1. cubic indium sesquioxide, substitutional silver on the indium site (AgIn), on the In site with 6 O neighbours at a mean 2.18 Å, net spin 0 μB at charge +2 and 1 μB at charge +1: DFT (r2SCAN) generalized coordinate change ΔQ, charge states +2/+1 1.77 amu^½ Å, maximum ionic displacement between the +2 and +1 charge states 0.20 Å